{"formula": "CrICl2", "sg": "C2/m", "xc": "r2SCAN+U+rVV10", "mean Cr Bader volume [Å³]": 9.9, "mean I Bader volume [Å³]": 40.6, "mean Cl Bader volume [Å³]": 27.6}
{"formula": "Ti6Cr7", "sg": "R-3m", "xc": "r²SCAN", "mean Ti Bader volume [Å³]": 12.0, "mean Cr Bader volume [Å³]": 15.4}
{"formula": "Y6GeTe2Se3", "sg": "C2/m", "xc": "r2SCAN+rVV10", "mean Y Bader volume [Å³]": 16.5, "mean Ge Bader volume [Å³]": 34.8, "mean Te Bader volume [Å³]": 39.1, "mean Se Bader volume [Å³]": 32.4}
{"formula": "Hf6RuN", "sg": "P-1", "xc": "r²SCAN", "mean Hf Bader volume [Å³]": 18.2, "mean Ru Bader volume [Å³]": 28.2, "mean N Bader volume [Å³]": 11.5}
{"formula": "KThSb2Se6", "sg": "P21/c", "xc": "r2SCAN+rVV10", "mean K Bader volume [Å³]": 20.8, "mean Th Bader volume [Å³]": 21.1, "mean Sb Bader volume [Å³]": 23.8, "mean Se Bader volume [Å³]": 30.9}
{"formula": "Cs2ZnPo2", "sg": "Ibam", "xc": "r2SCAN+rVV10", "mean Cs Bader volume [Å³]": 43.1, "mean Zn Bader volume [Å³]": 17.6, "mean Po Bader volume [Å³]": 58.1}
{"formula": "Fr2WF6", "sg": "I4/mmm", "xc": "r2SCAN+U", "mean Fr Bader volume [Å³]": 40.1, "mean W Bader volume [Å³]": 11.0, "mean F Bader volume [Å³]": 16.8}
{"formula": "Ca3Ni6Cu2Al", "sg": "R-3m", "xc": "r²SCAN", "mean Ca Bader volume [Å³]": 12.7, "mean Ni Bader volume [Å³]": 17.0, "mean Cu Bader volume [Å³]": 14.3, "mean Al Bader volume [Å³]": 10.4}
{"formula": "RbNaO", "sg": "P4/nmm", "xc": "r²SCAN", "mean Rb Bader volume [Å³]": 24.6, "mean Na Bader volume [Å³]": 8.2, "mean O Bader volume [Å³]": 20.5}
{"formula": "Mg2Rh5Si2As", "sg": "P4/mbm", "xc": "r²SCAN", "mean Mg Bader volume [Å³]": 5.7, "mean Rh Bader volume [Å³]": 19.6, "mean Si Bader volume [Å³]": 10.5, "mean As Bader volume [Å³]": 16.5}
{"formula": "Nb5Mo3", "sg": "P4/mmm", "xc": "r²SCAN", "mean Nb Bader volume [Å³]": 16.1, "mean Mo Bader volume [Å³]": 18.5}
{"formula": "Ti3Au2Ga3", "sg": "Immm", "xc": "r²SCAN", "mean Ti Bader volume [Å³]": 11.7, "mean Au Bader volume [Å³]": 20.6, "mean Ga Bader volume [Å³]": 17.7}
{"formula": "V2Te2O9", "sg": "Fdd2", "xc": "r²SCAN", "mean V Bader volume [Å³]": 6.5, "mean Te Bader volume [Å³]": 17.6, "mean O Bader volume [Å³]": 13.9}
{"formula": "YRu4Si2", "sg": "P42/mnm", "xc": "r²SCAN", "mean Y Bader volume [Å³]": 14.2, "mean Ru Bader volume [Å³]": 16.7, "mean Si Bader volume [Å³]": 13.2}
{"formula": "Ti5ON4", "sg": "Immm", "xc": "r²SCAN", "mean Ti Bader volume [Å³]": 7.9, "mean O Bader volume [Å³]": 10.6, "mean N Bader volume [Å³]": 11.3}
{"formula": "BaRuGa3", "sg": "Cm", "xc": "r²SCAN", "mean Ba Bader volume [Å³]": 27.2, "mean Ru Bader volume [Å³]": 22.1, "mean Ga Bader volume [Å³]": 20.9}